## antipolar o-ZrO$_2$ (Pbca), epitaxially strained to the (101) plane of the polar phase at +2% biaxial strain, in its own lowest-energy orientation
r²SCAN+rVV10 results
Q$_{Bader}$(Zr), mean: 2.69 e
Q$_{Bader}$(O), mean: -1.35 e